First-principles data

crystal & space group & case & functional & remark & substitution energy [eV] \\
\hline
Na$_2$TlSbI$_6$ & R3, #146 & lead dopant on a sodium site (site 1 of 2), sublattice concentration 1/8 & r2SCAN & - & 2.56 \\
L12 Pd$_3$Sn & - & antimony dopant on a palladium site, sublattice concentration 1/24 & HSE06 & doubtful: it includes the strain energy of another functional's geometry & 1.27 \\
ordered YTe$_{0.5}$Se$_{0.5}$ & P6$_3$/mmc, #194 & phosphorus dopant on a selenium site, sublattice concentration 1/8 & r2SCAN+D3(BJ)-ATM+SOC & doubtful: it includes the strain energy of another functional's geometry & -0.31 \\
Sr$_3$SiO$_5$ & P4/ncc, #130 & rubidium dopant on a strontium site (6-fold site), sublattice concentration 1/12 & r2SCAN+D4 & - & 4.71 \\
ordered Hf$_{0.5}$Ti$_{0.5}$S$_{1.5}$Se$_{0.5}$ & Cm, #8 & phosphorus dopant on a sulfur site (site 6 of 6), sublattice concentration 1/18 & rVV10 & - & 2.16 \\
Hf$_3$Ta$_2$S$_3$Se$_7$ & P3m1, #156 & chlorine dopant on a selenium site (site 4 of 7), sublattice concentration 1/21 & HSE06+D3(BJ) & - & -0.42 \\
SnSi$_5$C$_6$ & C222, #21 & boron dopant on a carbon site (next to 4 Si), sublattice concentration 1/12 & PBEsol & - & 1.90 \\
Au$_6$In & P4/mmm, #123 & magnesium dopant on an indium site, sublattice concentration 1/4 & HSE06 & doubtful: it includes the strain energy of another functional's geometry & -1.13 \\
La3Cu & Pnma & Lu substituting for La (15-fold site), 1 in 24 & r2SCAN & - & 0.05 \\
TaW$_3$S$_2$Se$_6$ & Pm, #6 & iodine dopant on a selenium site (site 5 of 6), sublattice concentration 1/12 & r2SCAN+D3(BJ) & - & 1.55 \\
Cr4CoGaS8 & F-43m & Bi substituting for S (next to 1 Co and 3 Cr), 1 in 32 & r2SCAN+rVV10 & doubtful: it includes the strain energy of another functional's geometry & 2.77 \\
ordered Ga$_{0.6}$Al$_{0.4}$P$_{0.6}$Sb$_{0.4}$ & Cm, #8 & arsenic dopant on a phosphorus site (site 2 of 2), sublattice concentration 1/9 & PBEsol & - & 0.16 \\